Simulation summary

ordered Ge₀.₆₂₅Sn₀.₃₇₅ (P3m1) (-3.6% strain along [0001], no Poisson relaxation) was studied in PET-OMat-S (machine-learned potential), where its energy relative to the unstrained structure equals 12.49 meV atom⁻¹ and its tension-positive uniaxial stress equals -3.962 GPa.
YSc₄N₅ (R3̄m) (under biaxial strain of -3% in the (0001) plane) was studied in PET-OMAD-S (machine-learned potential), where its energy relative to the unstrained structure equals 31.75 meV atom⁻¹ and its average of the two in-plane principal stresses (tension taken as positive) equals -14.84 GPa.
Within PET-OMat-S (machine-learned potential), Ba₂MnFeO₆ (P4/mmm) (-2.4% uniaxial deformation along [100]) is found to have an energy relative to the unstrained structure of 3.834 meV atom⁻¹ and a tension-positive uniaxial stress of -3.986 GPa.
Within DFT-PBEsol, ordered Zr₀.₂₅Ti₀.₇₅O₂ (C222) (+3% strain along [001], no Poisson relaxation) is found to have an energy relative to the unstrained structure of 9.079 meV atom⁻¹ and a tension-positive uniaxial stress of 8.309 GPa.
Within rigid-ion Morse (force field), Ba₂ZrTiO₆ (P4/mmm) (under biaxial strain of -1.5% in the (001) plane) is found to have an energy relative to the unstrained structure of 6.809 meV atom⁻¹ and an average of the two in-plane principal stresses (tension taken as positive) of -5.418 GPa.
Within SevenNet-l3i5 (machine-learned potential), Sn₆PbSi₃ (Cm) (-3% uniaxial deformation along [100]) is found to have an energy relative to the unstrained structure of 4.148 meV atom⁻¹ and a tension-positive uniaxial stress of -1.372 GPa.
Within MEAM (force field), CoAl3 (Pm-3m) (-1.5% uniaxial strain along [111]) is found to have an energy relative to the unstrained structure of 1.685 meV atom⁻¹ and a tension-positive uniaxial stress of -2.595 GPa.
GeSi₂O₆ (C2) (+3% shear deformation between [010] and [100]) was studied in DFT (r2SCAN) (remark: doubtful: it includes the strain energy of another functional's geometry), where its energy relative to the unstrained structure equals 1.094 meV atom⁻¹.
CaGa₂P₂ (P6₃/mmc) (under biaxial strain of +2.4% in the (0001) plane) was studied in PBE+D3, where its energy relative to the unstrained structure equals 11.39 meV atom⁻¹ and its average of the two in-plane principal stresses (tension taken as positive) equals 3.405 GPa.
Within PET-MAD-S 1.6+D3(BJ) (machine-learned potential), beta-BiI (C2/m) (+3% biaxial strain in the (001) plane) is found to have an energy relative to the unstrained structure of 6.571 meV atom⁻¹ and an average of the two in-plane principal stresses (tension taken as positive) of 0.817 GPa.
δ-MoN (P6₃mc) (-1.5% uniaxial deformation along [0001]) was studied in DFT-PBEsol, where its energy relative to the unstrained structure equals 4.638 meV atom⁻¹ and its tension-positive uniaxial stress equals -9.574 GPa.
Within SevenNet-l3i5+D3(BJ) (machine-learned potential), ordered Hf₀.₂₅Ti₀.₇₅O₂ (Cmmm) (under biaxial strain of +3% in the (100) plane) is found to have an energy relative to the unstrained structure of 31.55 meV atom⁻¹ and an average of the two in-plane principal stresses (tension taken as positive) of 14.38 GPa.